We ran HSE06 (relaxed in HSE06) + transition-state theory with r2SCAN prefactors on H interstitial in amorphous In-Ga-Zn-O (In:Ga:Zn = 5:1:3) (168-atom model no. 5) (remark: a learned potential made the glass; the activation energy is too high, to judge by measurements; the highest saddle's energy is only estimated) and found that its common logarithm of the defect's diffusion coefficient in cm² s⁻¹, charge state +1, 100 °C is -21.4 and its common logarithm of the defect's diffusion coefficient in cm² s⁻¹, charge state +1, 200 °C is -16.9. We ran HSE06 ΔSCF on r2SCAN+rVV10 geometries on a surface O atom (bonded to Ga, and to Si of the adsorbate; 0.7 Å above the adsorbate-free surface's top heavy atom) beside reacted SiF4 (split into F3Si (on Ga and O) and F (on Ga)) on bare β-Ga2O3 (010) surface (θ = 0.73 nm⁻²) (remark: its lab check passed, but had no case like this; the surface is metastable, as it has a lower form; other products may be lower) and found that its O 1s binding energy (referenced to the vacuum level of the adsorbate-free surface, calibrated to one measured line) is 538.07 eV and its O 1s CLS relative to the substrate component is 1.78 eV.